Cr14 Mn1 V1 in Cmmm / DFT (r2SCAN) / formation energy -0.01 eV/atom
Ba4PdP2 in I-42d / r2SCAN+rVV10 / formation energy -1.06 eV/atom
ScTaNb4 in P-1 / DFT (r2SCAN) / formation energy 0.10 eV/atom
F6 Mg1 Mn2 in P4_2/mnm / r2SCAN+U / formation energy -3.25 eV/atom
Ga4 Pt1 Rh1 in I4_1/amd / DFT (r2SCAN) / formation energy -0.55 eV/atom
Au4 La1 Sr1 in Immm / DFT (r2SCAN) / formation energy -0.83 eV/atom
Mn1 O6 Pu1 Sr1 in P-31c / DFT (r2SCAN) / formation energy -2.62 eV/atom
Au2 Cu4 Y3 in C2/m / DFT (r2SCAN) / formation energy -0.48 eV/atom
MnHfO3 in R-3 / r2SCAN+U / formation energy -3.10 eV/atom
Ba2 Na1 Te4 Y1 in P2/m / r2SCAN+rVV10 / formation energy -1.78 eV/atom
SrGeAs2 in I-42d / r2SCAN+rVV10 / formation energy -0.67 eV/atom
La1 Pt10 Sr1 in Pmmm / DFT (r2SCAN) / formation energy -0.72 eV/atom
Ti8Co3Al4 in P-4m2 / DFT (r2SCAN) / formation energy -0.34 eV/atom
Co1 Sn1 Zr4 in P4/mcc / DFT (r2SCAN) / formation energy -0.30 eV/atom
Eu1 Ge1 Mg1 in Pnma / DFT (r2SCAN) / formation energy -0.66 eV/atom
Np1 O6 Sr1 V1 in P312 / r2SCAN+U / formation energy -2.92 eV/atom
TaCuSn2 in P4/nmm / DFT (r2SCAN) / formation energy 0.16 eV/atom
TaPdCu4 in F-43m / DFT (r2SCAN) / formation energy -0.10 eV/atom
Pb2NiTeO6 in Fm-3m / r2SCAN+U / formation energy -1.28 eV/atom
Ba3Pd2Ga9 in Immm / DFT (r2SCAN) / formation energy -0.52 eV/atom
C8H6ClI in P1 / r2SCAN+rVV10 / formation energy 0.03 eV/atom
Pd4 Y3 Zn4 in Immm / DFT (r2SCAN) / formation energy -0.72 eV/atom
Bi2 S4 Sn3 Te2 in R-3m / r2SCAN+rVV10 / formation energy -0.38 eV/atom
Ca3 Cl4 Eu1 F4 in P4mm / DFT (r2SCAN) / formation energy -3.51 eV/atom